KSc22C17 [P-1]
functional: r2SCAN meta-GGA
E_surf for the lowest-energy termination of the most easily formed face: 0.89 J/m2

BaW24Al4Ge2B24 [P-42m]
functional: r2SCAN meta-GGA
E_surf for the lowest-energy termination of the most easily formed face: 0.61 J/m2

Sn2Nb2O7 [C2/c]
functional: r2SCAN+rVV10
E_surf for the lowest-energy termination of the most easily formed face: 0.76 J/m2

O4Sr5 [P4/nmm]
functional: r2SCAN+rVV10
E_surf for the lowest-energy termination of the most easily formed face: 0.20 J/m2

AsCsGe2Rh4 [P4/nmm]
functional: r2SCAN meta-GGA
E_surf for the lowest-energy termination of the most easily formed face: 0.08 J/m2
Φ (lowest-energy face, lowest-energy termination): 1.95 eV

Ba3NTe [Cmcm]
functional: r2SCAN meta-GGA
E_surf for the lowest-energy termination of the most easily formed face: 0.16 J/m2
Φ (lowest-energy face, lowest-energy termination): 1.38 eV

N5ThY4 [R-3m]
functional: r2SCAN meta-GGA
E_surf for the lowest-energy termination of the most easily formed face: 1.07 J/m2
Φ (lowest-energy face, lowest-energy termination): 1.76 eV

Al7CsGe2Si9Th6 [Amm2]
functional: r2SCAN meta-GGA
E_surf for the lowest-energy termination of the most easily formed face: 0.75 J/m2
Φ (lowest-energy face, lowest-energy termination): 2.68 eV

BaN6Th5 [C2/m]
functional: r2SCAN meta-GGA
E_surf for the lowest-energy termination of the most easily formed face: 0.87 J/m2

Ta3S2 [Aem2]
functional: r2SCAN meta-GGA
E_surf for the lowest-energy termination of the most easily formed face: 0.22 J/m2
Φ (lowest-energy face, lowest-energy termination): 4.91 eV

B17Hf10Pt3 [P-3m1]
functional: r2SCAN meta-GGA
E_surf for the lowest-energy termination of the most easily formed face: 0.99 J/m2
Φ (lowest-energy face, lowest-energy termination): 4.08 eV
top-view Pt coverage of the most stable facet: 95 %

Au24Ba11CsTh4Zn8 [P6mm]
functional: r2SCAN meta-GGA
E_surf for the lowest-energy termination of the most easily formed face: 0.38 J/m2
Φ (lowest-energy face, lowest-energy termination): 2.13 eV

YScSiS [Cmcm]
functional: r2SCAN meta-GGA
E_surf for the lowest-energy termination of the most easily formed face: 0.55 J/m2
Φ (lowest-energy face, lowest-energy termination): 2.59 eV

BaCa7N4 [P21/m]
functional: r2SCAN+rVV10
E_surf for the lowest-energy termination of the most easily formed face: 0.44 J/m2
Φ (lowest-energy face, lowest-energy termination): 2.27 eV

CsY3Al4Te2 [P-6m2]
functional: r2SCAN meta-GGA
E_surf for the lowest-energy termination of the most easily formed face: 0.37 J/m2

BaCu2La3N4 [Amm2]
functional: r2SCAN meta-GGA
E_surf for the lowest-energy termination of the most easily formed face: 0.42 J/m2
Φ (lowest-energy face, lowest-energy termination): 1.43 eV